First-principles data

## GaN, defect pair of a Ca substitutional on Ga and a Cd substitutional on Ga, net magnetization 1 μB (q = +1), 0 μB (q = 0)
HISS results
remark: the spin is unsure; may be a broken-symmetry spin state; such values missed their lab check
relaxation energy (charge +1, from the geometry of charge 0): 0.47 eV
Huang Rhys factor (charge +1, from the geometry of charge 0): 12
effective phonon energy (charge +1, along the +1/0 configuration coordinate): 32 meV
relaxation energy (charge 0, from the geometry of charge +1): 0.63 eV
Huang Rhys factor (charge 0, from the geometry of charge +1): 14
effective phonon energy (charge 0, along the +1/0 configuration coordinate): 38 meV

## GaAs, defect pair of a S substitutional on As and a vacant As site, net magnetization 1 μB (q = +1), 0 μB (q = 0)
DFT (r2SCAN) results
remark: one charge is never the lowest (negative U); such values missed their lab check
relaxation energy (charge 0, from the geometry of charge +1): 0.29 eV

## polar orthorhombic HfO₂ (space group #29), Sr substitutional on Hf, net spin moment: 2 μB for charge +2, 1 μB for charge +1, metastable defect configuration for charge +1
DFT (r2SCAN) results
remark: the same atoms are lower as another defect; one charge would lose its carrier to a band; from an extrapolated curve; such values missed their lab check
relaxation energy (charge +2, from the geometry of charge +1): 0.83 eV
Huang Rhys factor (charge +2, from the geometry of charge +1): 25

## 4H-SiC (space group #186), defect pair of an As substitutional on Si and a Cl substitutional on C, hh configuration (C at an h site, Si at an h site), magnetic moment 1 μB in charge state +1 and 0 μB in charge state 0
DFT (r2SCAN) results
remark: depends on the cell's size; such values missed their lab check
relaxation energy (charge +1, from the geometry of charge 0): 0.44 eV
Huang Rhys factor (charge +1, from the geometry of charge 0): 7.4
effective phonon energy (charge +1, along the +1/0 configuration coordinate): 52 meV
relaxation energy (charge 0, from the geometry of charge +1): 0.29 eV
Huang Rhys factor (charge 0, from the geometry of charge +1): 4.7
effective phonon energy (charge 0, along the +1/0 configuration coordinate): 51 meV

## antiferrodistortive SrTiO₃, Ir substitutional on Ti, net magnetization 3 μB (q = +2), 2 μB (q = +1)
DD-r2SCAN results
remark: depends on the cell's size; may include a distortion of the host itself; such values missed their lab check
relaxation energy (charge +2, from the geometry of charge +1): 0.87 eV
Huang Rhys factor (charge +2, from the geometry of charge +1): 16
effective phonon energy (charge +2, along the +2/+1 configuration coordinate): 43 meV
relaxation energy (charge +1, from the geometry of charge +2): 0.89 eV
Huang Rhys factor (charge +1, from the geometry of charge +2): 16
effective phonon energy (charge +1, along the +2/+1 configuration coordinate): 45 meV

## anatase TiO₂, Co substitutional on Ti, net spin moment: 3 μB for charge +2, 2 μB for charge +1, metastable defect configuration for charge +1
hybrid DFT (HSE06) results
remark: the same atoms are lower as another defect; the spin is unsure; such values missed their lab check
relaxation energy (charge +2, from the geometry of charge +1): 0.72 eV
Huang Rhys factor (charge +2, from the geometry of charge +1): 15
effective phonon energy (charge +2, along the +2/+1 configuration coordinate): 39 meV
relaxation energy (charge +1, from the geometry of charge +2): 0.82 eV
Huang Rhys factor (charge +1, from the geometry of charge +2): 16
effective phonon energy (charge +1, along the +2/+1 configuration coordinate): 41 meV

## monoclinic ZrO₂, Tc substitutional on Zr, net magnetization 1 μB (q = +2), 2 μB (q = +1)
DFT (r2SCAN) results
remark: such values missed their lab check
relaxation energy (charge +2, from the geometry of charge +1): 0.78 eV
Huang Rhys factor (charge +2, from the geometry of charge +1): 17
effective phonon energy (charge +2, along the +2/+1 configuration coordinate): 38 meV
relaxation energy (charge +1, from the geometry of charge +2): 0.87 eV
Huang Rhys factor (charge +1, from the geometry of charge +2): 19
effective phonon energy (charge +1, along the +2/+1 configuration coordinate): 39 meV

## HfZrO4 (space group Pc), La on Zr's site next to a vacancy of O, on the O site with 1 Hf + 2 Zr neighbours at a mean 2.11 Å, net spin 0 μB at charge -1 and 1 μB at charge -2
DFT (r2SCAN) results
remark: one charge is never the lowest (negative U); from an extrapolated curve; such values missed their lab check
relaxation energy (charge -2, from the geometry of charge -1): 0.68 eV
Huang Rhys factor (charge -2, from the geometry of charge -1): 18

## sapphire (Al₂O₃), defect pair of a Ge substitutional on Al and a vacant O site, net magnetization 1 μB (q = +2), 0 μB (q = +1)
hybrid DFT (HSE06) results
remark: one charge is never the lowest (negative U); such values missed their lab check
relaxation energy (charge +2, from the geometry of charge +1): 1.87 eV
Huang Rhys factor (charge +2, from the geometry of charge +1): 46
effective phonon energy (charge +2, along the +2/+1 configuration coordinate): 35 meV
relaxation energy (charge +1, from the geometry of charge +2): 1.80 eV
Huang Rhys factor (charge +1, from the geometry of charge +2): 53
effective phonon energy (charge +1, along the +2/+1 configuration coordinate): 29 meV

## Si, interstitial Pt atom, net magnetization 1 μB (q = +1), 0 μB (q = 0)
HISS results
remark: from an extrapolated curve; such values missed their lab check
relaxation energy (charge +1, from the geometry of charge 0): 0.15 eV
Huang Rhys factor (charge +1, from the geometry of charge 0): 8.3

## GaP, Hf substitutional on Ga, net magnetization 0 μB (q = +1), 1 μB (q = 0)
DFT (r2SCAN) results
remark: such values missed their lab check
relaxation energy (charge +1, from the geometry of charge 0): 0.08 eV
Huang Rhys factor (charge +1, from the geometry of charge 0): 3.5
effective phonon energy (charge +1, along the +1/0 configuration coordinate): 20 meV
relaxation energy (charge 0, from the geometry of charge +1): 0.08 eV
Huang Rhys factor (charge 0, from the geometry of charge +1): 3.4
effective phonon energy (charge 0, along the +1/0 configuration coordinate): 20 meV

## AlN, Sb substitutional on N, net spin moment: 0 μB for charge +4, 1 μB for charge +3, metastable defect configuration for charge +3
hybrid DFT (HSE06) results
remark: one charge is never the lowest (negative U); the spin is unsure; a lower electronic state was found; an unsure charge correction; such values missed their lab check
relaxation energy (charge +4, from the geometry of charge +3): 0.89 eV
Huang Rhys factor (charge +4, from the geometry of charge +3): 37
effective phonon energy (charge +4, along the +4/+3 configuration coordinate): 20 meV
relaxation energy (charge +3, from the geometry of charge +4): 1.55 eV
Huang Rhys factor (charge +3, from the geometry of charge +4): 71
effective phonon energy (charge +3, along the +4/+3 configuration coordinate): 20 meV

## tetragonal rutile SnO₂, vanadium substitutional on Sn, net magnetization 1 μB (q = +2), 0 μB (q = +1)
DD-r2SCAN results
remark: from an extrapolated curve; such values missed their lab check
relaxation energy (charge +2, from the geometry of charge +1): 1.42 eV
Huang Rhys factor (charge +2, from the geometry of charge +1): 45

## InP, Rh substitutional on In, net magnetization 1 μB (q = +1), 2 μB (q = 0)
hybrid DFT (HSE06) results
remark: the spin is unsure; such values missed their lab check
relaxation energy (charge +1, from the geometry of charge 0): 0.18 eV
Huang Rhys factor (charge +1, from the geometry of charge 0): 12
effective phonon energy (charge +1, along the +1/0 configuration coordinate): 14 meV
relaxation energy (charge 0, from the geometry of charge +1): 0.19 eV
Huang Rhys factor (charge 0, from the geometry of charge +1): 12
effective phonon energy (charge 0, along the +1/0 configuration coordinate): 15 meV

## beta-Ga2O3 (space group C2/m), S on O's site next to a vacancy of O, on the O site with 3 Ga neighbours at a mean 1.91 Å and the O site with 4 Ga neighbours at a mean 2.01 Å, net spin 0 μB at charge +2 and 1 μB at charge +1, in a metastable form at charge +1
HISS results
remark: one charge is never the lowest (negative U); from an extrapolated curve; such values missed their lab check
relaxation energy (charge +1, from the geometry of charge +2): 0.97 eV
Huang Rhys factor (charge +1, from the geometry of charge +2): 30

## hexagonal La₂O₃, Co substitutional on La, net magnetization 6 μB (q = +2), 5 μB (q = +1)
DFT (r2SCAN) results
remark: the same atoms are lower as another defect; the spin is unsure; one charge would lose its carrier to a band; from an extrapolated curve; such values missed their lab check
relaxation energy (charge +2, from the geometry of charge +1): 0.70 eV
Huang Rhys factor (charge +2, from the geometry of charge +1): 28

## orthorhombic Sb₂Se₃, Au substitutional on Sb, substitutional on Wyckoff letter c (multiplicity 4), selenium coordination number 6, mean neighbour distance 2.95 Å
hybrid DFT (HSE06) results
remark: a charge may not be stable; unreliable, as a larger cell changes the relaxation energy greatly
relaxation energy (electron capture at charge -1): 0.47 eV
mean phonon energy (electron capture at charge -1): 12 meV

## 2H-WSe₂, interstitial H atom, net magnetization 0 μB (q = +1), 1 μB (q = 0)
DD-r2SCAN results
remark: such values missed their lab check
relaxation energy (charge +1, from the geometry of charge 0): 0.34 eV
Huang Rhys factor (charge +1, from the geometry of charge 0): 20
effective phonon energy (charge +1, along the +1/0 configuration coordinate): 17 meV
effective phonon energy (charge 0, along the +1/0 configuration coordinate): 12 meV
emission width at 0 K (hole capture at charge 0): 0.17 eV

## ZnO, defect pair of an In substitutional on Zn and an interstitial H atom, net spin moment: 1 μB for charge +1, 0 μB for charge 0, metastable defect configuration for charge +1
DD-r2SCAN results
remark: one charge is never the lowest (negative U); the pair isn't bound at some charges; such values missed their lab check
relaxation energy (charge +1, from the geometry of charge 0): 0.92 eV
Huang Rhys factor (charge +1, from the geometry of charge 0): 28
effective phonon energy (charge +1, along the +1/0 configuration coordinate): 28 meV
relaxation energy (charge 0, from the geometry of charge +1): 1.20 eV
Huang Rhys factor (charge 0, from the geometry of charge +1): 30
effective phonon energy (charge 0, along the +1/0 configuration coordinate): 37 meV

## ZnTe, Sb substitutional on Zn, net magnetization 1 μB (q = +2), 0 μB (q = +1)
hybrid DFT (HSE06) results
remark: such values missed their lab check
relaxation energy (charge +2, from the geometry of charge +1): 0.17 eV
Huang Rhys factor (charge +2, from the geometry of charge +1): 11
effective phonon energy (charge +2, along the +2/+1 configuration coordinate): 14 meV
relaxation energy (charge +1, from the geometry of charge +2): 0.20 eV
Huang Rhys factor (charge +1, from the geometry of charge +2): 12
effective phonon energy (charge +1, along the +2/+1 configuration coordinate): 15 meV

## α-GeSe (space group #62), interstitial Pd atom
hybrid DFT (HSE06) results
remark: a lower state may be missing; a charge may not be stable; unreliable, as a larger cell changes the relaxation energy greatly; this method missed its lab check on levels
relaxation energy (electron capture at charge +1): 0.25 eV
mean phonon energy (electron capture at charge +1): 18 meV

## zinc-blende ZnS (space group #216), Cu substitutional on Zn, net magnetization 1 μB (q = 0), 0 μB (q = -1)
DD-r2SCAN results
remark: such values missed their lab check
relaxation energy (charge 0, from the geometry of charge -1): 0.26 eV
Huang Rhys factor (charge 0, from the geometry of charge -1): 11
effective phonon energy (charge 0, along the 0/-1 configuration coordinate): 18 meV
relaxation energy (charge -1, from the geometry of charge 0): 0.27 eV
Huang Rhys factor (charge -1, from the geometry of charge 0): 12
effective phonon energy (charge -1, along the 0/-1 configuration coordinate): 19 meV

## β-Si₃N₄, defect pair of a Hf substitutional on Si and a Mg substitutional on Si, net magnetization 0 μB (q = 0), 1 μB (q = -1)
hybrid DFT (HSE06) results
remark: such values missed their lab check
relaxation energy (charge -1, from the geometry of charge 0): 3.47 eV

## c-In₂O₃, Tc substitutional on In, In site, CN = 6 (O), d_avg = 2.19 Å, M = 2 μB (q = +2), 3 μB (q = +1), metastable at q = +1
hybrid DFT (HSE06) results
remark: such values missed their lab check
relaxation energy (charge +2, from the geometry of charge +1): 1.07 eV
Huang Rhys factor (charge +2, from the geometry of charge +1): 25
effective phonon energy (charge +2, along the +2/+1 configuration coordinate): 39 meV
relaxation energy (charge +1, from the geometry of charge +2): 1.20 eV
Huang Rhys factor (charge +1, from the geometry of charge +2): 29
effective phonon energy (charge +1, along the +2/+1 configuration coordinate): 38 meV